formula, space group, case, theory, result
Ni₆AuZn₅, No. 10, "neutral Zn vacancy (next to 2 Au, 8 Ni and 2 Zn), simulation box of 24 atoms", DFT-r2SCAN, average outward breathing displacement of the defect's nearest neighbours -0.029 angstrom; max. displacement of host atoms 0.089 angstrom
Ti₄Fe₂PdPtSb₄, No. 82, -, DFT-HSE06, enthalpy of formation -0.57 eV atom⁻¹